Task: estimate the DFT-r2SCAN result for interstitial carbon diffusion in cubic Mo₃Si (space group Pm-3n) (at the highest saddle for diffusion in three dimensions, C next to 4 Mo and 1 Si).
Answer: lower vibrational energy ħω of C perpendicular to the migration path (host atoms fixed) 55 meV and energy ħω of the higher of the two C modes transverse to the diffusion path (frozen lattice) 108 meV

Task: estimate the DFT-r2SCAN result for C trapped at a vacancy of B in TaB2 (space group P6/mmm) (C next to 3 B) (remark: the real crystal is probably full of vacancies, unlike this ideal one).
Answer: lowest of the three local vibrational mode energies of C (host atoms fixed) 40 meV, second-lowest of the three local vibrational mode energies of C (host atoms fixed) 69 meV and energy of the highest of the three local vibrational modes of C in a frozen host lattice 69 meV